Simulation summary

With DFT (PBE), we obtain for ZrWAlC (P3m1) (P3m1-ordered, unlike-pair fraction 33%) a calculated energy band gap of 0.00 eV.
With PBE+D3(BJ), we obtain for vanadium diselenide (P-3m1) (remark: not the ground state) a direction-averaged resistivity scaling figure of merit (ρ_0λ) of 15.82 10⁻¹⁶ Ω m², a ρλ figure of merit for basal-plane transport of 12.24 10⁻¹⁶ Ω m² and a ρ_0λ along c of 38.04 10⁻¹⁶ Ω m².
Calculations on PtAu (P4/mmm) ((110) in-plane biaxial strain of -0.5%) with DFT (PBEsol) (remark: without LO-TO splitting) yield a top zone-centre optical mode of 179 1/cm.
Experimentally, Mg3P2 (Ia-3) has a formation enthalpy of -464.6 kJ/mol (298 K, relative to white phosphorus). With r2SCAN meta-GGA, we obtain for magnesium phosphide (Pn-3m) a formation energy per atom of -0.62 eV per atom.